First-principles data

Compound	Symmetry	System	Method	Remark	Result
HfTaGeO6	Imm2	at 5 GPa	PBEsol	-	density of states N(E) averaged over approximately E_F ± 0.2 eV 0.094 states/eV per atom
Cu4GeO8Si	P3m1, No. 156	-	SevenNet-l3i5 (machine-learned potential)	-	formation energy per atom -1.09 eV per atom
zinc blende SiSn	-	-	PBE	-	Voigt–Reuss–Hill shear modulus 37.26 GPa; Young's modulus (Voigt–Reuss–Hill average) 91.31 GPa; elastic constant C11 91.55 GPa; elastic constant C12 37.35 GPa; elastic constant C44 46.11 GPa
Hf6S10SeTe	-	ultrathin sheet, under an in-plane biaxial strain of +2%	HSE06	-	EA 4.72 eV
Ge2Te5Y2	P-3m1, No. 164	-	HSE06@PBE	-	calculated direct gap E_g,dir 1.332 eV
Hf2MnO6Zn	R3, No. 146	-	PBE	doubtful	hole effective mass (harmonic mean over directions) 2.902 mₑ
MoSi4Ti2V	Pmm2, No. 25	-	PET-OMAD-S (machine-learned potential)	-	cell volume per atom 14.1 A^3/atom
GeIn2MnTe5	P3m1, No. 156	-	PBEsol	-	net magnetization 0.49 μB/atom
Ge3Ta4	R3m, No. 160	-	r2SCAN	-	density of states N(E) averaged over approximately E_F ± 0.2 eV 0.738 states/eV per atom
CuIn2LiTe4	I-4, No. 82	+3% (001) biaxial strain	optB88-vdW	-	hole effective mass (harmonic mean over directions) 0.205 mₑ
Al2InN3	P3m1, No. 156	fixed InGa2N3 cell	r2SCAN	-	calculated band-gap energy 1.59 eV
C2GeMn6Zn	P4/mmm, No. 123	-	LDA	-	frequency of the lowest Γ-point optical mode (negative values denote imaginary frequencies) 120.8 cm⁻¹